DFT results

1. ZnInGaO₄ (No. 160), Sb-for-In substitution (Sb_In), ordered approximant, net defect charge +2 e: GGA-PBEsol radial distance R of the 5 nearest O atoms from Sb 2.03 Å, longitudinal force constant ΦL(Sb–O) for the 5 O atoms nearest to Sb 8.2 eV/Å², Sb–O distance (6th nearest O atom) 2.04 Å, spring constant along the line from antimony to the 6th closest oxygen atom 7.7 eV/Å²
2. β-Ga2O3 (C2/m), Sb on Ga's site, octahedral Ga site, charge +2: HSE radial distance R of the 3 nearest O atoms from Sb 1.96 Å, longitudinal force constant ΦL(Sb–O) for the 3 O atoms nearest to Sb 14.1 eV/Å², Sb–O distance (4th nearest O atom) 1.99 Å, spring constant along the line from antimony to the 4th closest oxygen atom 11.6 eV/Å², distance from Sb to each of its 5th through 6th closest O neighbors 2.01 Å, radial spring constant between antimony and the 5th to 6th closest oxygen atoms 9.3 eV/Å²
3. cubic In₂O₃, Sb-for-In substitution (Sb_In), S₆ site of the In sublattice, net charge +2: GGA-PBEsol radial distance R of the 6 nearest O atoms from Sb 2.03 Å, longitudinal force constant ΦL(Sb–O) for the 6 O atoms nearest to Sb 8.5 eV/Å²
4. rutile SnO₂ (No. 136), Sb-for-Sn substitution (Sb_Sn), q = +1: GGA-PBEsol radial distance R of the 6 nearest O atoms from Sb 2.01 Å, longitudinal force constant ΦL(Sb–O) for the 6 O atoms nearest to Sb 9.3 eV/Å²